Calculated properties

Task: estimate the PBEsol result for HfCoGe (space group Pnma).
Answer: formation energy -0.7 eV/atom

Task: estimate the HSE03 result for TiPd3Zn2(101) (space group P4/mmm) (11.0 Å film).
Answer: net magnetic moment 0.2 μB/atom

Task: estimate the PBEsol result for substitutional boron on the carbon site (BC) in β-CdC2O4 (1 in 8).
Answer: substitution energy -0.3 eV

Task: estimate the PBEsol result for TiTaC(11-20) (space group P3m1) (4.6 Å film).
Answer: surface energy 3.2 J/m2